Task: estimate the HSE06+SOC result for conduction electrons in lanthanum gallate (LaGaO3) (I4/mcm).
Answer: (S²σ/τ)_max at T = 900 K subject to abs(S) ≥ 100 μV/K 17 ×10¹⁰ W/(m K² s)

Q: What does r2SCAN+SOC give for holes in CaTi5O11 (Pnma) (remark: The holes are so heavy that they may hop rather than move in bands, which the calculation assumes)?
A: The peak thermoelectric power factor per relaxation time at 300 K is 9.0 ×10¹⁰ W/(m K² s), the peak thermoelectric power factor per relaxation time at 600 K is 16 ×10¹⁰ W/(m K² s) and the peak thermoelectric power factor per relaxation time at 900 K is 21 ×10¹⁰ W/(m K² s).

Task: estimate the r2SCAN+SOC result for holes in Ba2MgC6O6N6 (R-3) (remark: The holes are so heavy that they may hop rather than move in bands, which the calculation assumes).
Answer: peak thermoelectric power factor per relaxation time at 300 K 9.7 ×10¹⁰ W/(m K² s), peak thermoelectric power factor per relaxation time at 600 K 12 ×10¹⁰ W/(m K² s) and peak thermoelectric power factor per relaxation time at 900 K 13 ×10¹⁰ W/(m K² s)

Task: estimate the r2SCAN+SOC result for conduction electrons in Rh2O3(III)-type indium oxide.
Answer: peak thermoelectric power factor per relaxation time at 300 K 1.7 ×10¹⁰ W/(m K² s), peak thermoelectric power factor per relaxation time at 600 K 5.0 ×10¹⁰ W/(m K² s) and peak thermoelectric power factor per relaxation time at 900 K 9.0 ×10¹⁰ W/(m K² s)